DFT results

r²SCAN gives the (001) surface of CsIr2Si2 (I4/mmm) a work function of 1.0 eV.

r²SCAN gives orthorhombic CsRbLiPO4 (#62) an energy of formation of -2.5 eV/atom.